Simulation summary

We ran GGA-PBEsol on the band of the bend of OH bonded to Si (mixed with the Si-O stretch of OH bonded to Si; motion of the slab's own bonds; 2 modes per cell) at the reacting site before the step O-H* + HfBr4 → O-HfBr3* + HBr on (101)-oriented alpha-cristobalite SiO2 with 4.9 Q3 Si-OH surface sites per nm² (1.6 nm² surface cell) (remark: not checked against measurements) and found that its out-of-plane IR intensity per cell is 23 km/mol.